{"compound": "Si0.5Ge0.5(100)-(2×1) with one H per dimer atom, after substituting Br for 0.8 H per nm²", "system": "1.23 nm² cell", "method": "r2SCAN+rVV10", "remark": "from a provisional projection; one random arrangement of the alloy", "mean ICOHP of the intact back bonds to Ge, Si before the modification (surface Si bonded to 1 Br of the added atoms) [eV]": -5.32, "mean ICOHP of the intact back bonds to Ge, Si after the modification (surface Si bonded to 1 Br of the added atoms) [eV]": -5.31}